## (11-20) Zn₄SSe₂Te surface (R3m, #160), film thickness 6.0 Å
vdW-DF3-opt2 results
theoretical Eg: 1.8 eV

## AlB2-type TiB2 (P6/mmm), Se substituting for B, 1 in 16
MS-B86bl results
D(E) averaged from about 0.4 eV below to about 0.4 eV above EF: 0.288 states/eV per atom

## La₂Bi₂O₄IBr₃ (I4mm, #107)
r²SCAN+D3(BJ) results
harmonic mean of the directional hole effective masses: 1.643 m₀
median photon energy hν for optical transitions: 6.519 eV
ΔE_mix vs. P4mm LaBiO₂I₂ and P4mm LaBiO₂Br₂: 17.42 meV per atom

## Ta₄GaTe₂Se₂S₄ (Imm2, #44)
DFT-r2SCAN results
D(E) averaged from about 0.4 eV below to about 0.4 eV above EF: 0.282 states/eV per atom

## Cs₂CuMnCl₆ (I4/mmm, #139)
EV93 results
maximum site-projected spin moment: 4.124 Bohr magnetons

## (010) Al₅NAs₄ surface (Cm, #8), film thickness 3.8 Å
r²SCAN+D4 results
remark: doubtful: it includes the strain energy of another functional's geometry
surface energy σ: 0.7 J/m²

## Ba₂Ag₂AsSb (P-6m2, #187), point defect V_Ba⁰, cell size N_atoms = 24
DFT-r2SCAN results
remark: doubtful
theoretical largest energy gap near the Fermi level: 0.305 eV

## Ta₂WMo₂ (Fmm2, #42)
DFT-PBEsol results
remark: without LO-TO splitting
highest optical phonon frequency at Γ: 235 cm⁻¹

## MgSn₃Zn₂O₆ (Cm, #8), point defect V_Sn⁰ (site 1 of 3), vs. pure elements, 24 atoms/cell
PBEsol+D3 results
remark: doubtful: it includes the strain energy of another functional's geometry
formation energy E_f: 5.6 eV

## Cu₃SbTe₄ (I-42m, #121)
SG4 results
D(E) averaged from about 0.4 eV below to about 0.4 eV above EF: 0.393 states/eV per atom

## CuFe₂Ge₂ (Pmma, #51), point defect V_Cu⁰, cell size N_atoms = 30
DFT-PBEsol results
remark: doubtful
average outward breathing displacement of the defect's nearest neighbours: -0.038 angstrom
largest displacement magnitude among host-lattice atoms: 0.091 angstrom

## MnC6N6H8O2 (C2/m)
PBEsol+DMFT results
long-time d-shell moment in the paramagnet (maximum over sites): 4.791 Bohr magnetons
largest instantaneous d-shell magnetic moment: 4.812 Bohr magnetons

## IrCo2Cu2Al5 (C2/m), (010) surface, 8.0 Å film
DFT-HSE06 results
D(E) averaged from about 0.2 eV below to about 0.2 eV above EF: 0.387 states/eV per atom

## (110) MgLaCuZn surface (F-43m, #216), film thickness 4.9 Å
vdW-DF results
theoretical Eg: 0.0 eV

## monoclinic Ba₂BiTaO₆, point defect Ru_Bi, site fraction 1/4
r²SCAN+D3(BJ) results
net spin magnetization integrated over the cell: 1 Bohr magnetons
maximum site-projected spin moment: 0.673 Bohr magnetons

## Ga₁₃N₂ (R-3m, #166)
TASK results
D(E) averaged from about 0.4 eV below to about 0.4 eV above EF: 0.157 states/eV per atom

## Y₂₅Sb₅Se₁₈Cl₂ (C2, #5), dopants on nearby sites
DFT-r2SCAN results
cell length a: 13.81 angstrom
cell length b: 20.62 angstrom
lattice parameter c: 10.17 angstrom
shortest Cl–Cl distance: 3.638 angstrom

## MgCdPbHgSe₄ (I-4, #82)
DFT-PBEsol results
ΔEf: -0.5 eV/atom

## Y₃AlC₃ (Pmma, #51), point defect Sn_Al, site fraction 1/4
DFT (LDA) results
remark: doubtful: it includes the strain energy of another functional's geometry
substitution energy E_sub: -0.2 eV

## (001) TaNiGe surface (Pnma, #62), film thickness 14.2 Å
DFT-HSE06 results
work function φ: 4.3 eV

## Ta2Pd3 (I4/mmm), Nb substituting for Ta, 1 in 10
DFT-HSE06 results
D(E) averaged from about 0.4 eV below to about 0.4 eV above EF: 0.525 states/eV per atom

## Co₂AgAl₃ (P4/mmm, #123)
DFT-r2SCAN results
D(E) averaged from about 0.4 eV below to about 0.4 eV above EF: 0.433 states/eV per atom
G_VRH: 71.32 GPa
aggregate Young's modulus Y (VRH): 184.4 GPa
elastic stiffness constant C11: 283.1 GPa
elastic stiffness constant C12: 75.50 GPa
elastic stiffness constant C13: 125.3 GPa

## MgY₂Pt₃Ge₄ (P-4m2, #115), point defect Pt_Ge⁰ (site 2 of 3), cell size N_atoms = 30
MS-B86bl results
D(E) averaged from about 0.4 eV below to about 0.4 eV above EF: 0.425 states/eV per atom

## La5Ag2Sb (I4/mcm), Li substituting for Ag, 1 in 8
vdW-DF2 results
remark: doubtful: it includes the strain energy of another functional's geometry
substitution energy E_sub: 1.0 eV

## (010) Be₂HgZnSe₄ surface (Cm, #8), film thickness 5.8 Å
DFT-PBEsol results
conduction band minimum below the vacuum level: 4.0 eV

## YSc₂Rh₃ (P4/mmm, #123), point defect Au_Rh (13-fold site), site fraction 1/12
DFT-r2SCAN results
cell length a: 3.256 angstrom
lattice parameter c: 10.12 angstrom
average bond length at the dopant site (13 nearest neighbors): 3.040 angstrom
change in average atomic volume: 1.399 %

## beta-GaS, Re substituting for S, 1 in 16
MS-PBEl results
net spin magnetization integrated over the cell: 3 Bohr magnetons
maximum site-projected spin moment: 2.590 Bohr magnetons

## YbNi₄Au (F-43m, #216), point defect V_Ni⁰, cell size N_atoms = 24
mBEEF results
remark: doubtful; 4f moments left out
net spin magnetization integrated over the cell: 8.232 Bohr magnetons

## AgBO₂ (I-42d, #122)
SevenNet-l3i5 (machine-learned potential) results
volume per atom: 10 Å³/atom

## PtPdS4 (P21/c), neutral Pt-on-Pd antisite, 24-atom cell, from the pure elements
SevenNet-0 (machine-learned potential) results
remark: doubtful: it includes the strain energy of another functional's geometry
formation energy E_f: 0.1 eV

## (001) alpha-AgVO₃ surface, film thickness 7.9 Å
HISS results
theoretical Eg: 3.7 eV

## Sr3La3Si4 (C2), neutral Sr vacancy (12-fold site), 30-atom cell, from the pure elements
MACE-MPA-0 (machine-learned potential) results
formation energy E_f: 1.1 eV